Computed values

Task: estimate the GGA-PBEsol result for a (010)-oriented film of Sc₆Au₅Ag (around 7 Å thick, {110} surface in the parent cubic setting).
Answer: work function 3.63 eV

Q: What does r²SCAN+D3(BJ) give for a RuRhAlSi(110) slab [F4̄3m] (8.3-Å-thick slab)?
A: The work function is 4.92 eV.

Q: What does HSE give for a (100) film of YNi2Zn4 (about 10 Å thick (on the ordered crystal's own axes), with Mg for the outermost Zn)?
A: The work function is 3.65 eV.

Task: estimate the r²SCAN+rVV10 result for the (010) surface of TaSi2C3 [Cmc21] (8.5 Å film).
Answer: work function 4.41 eV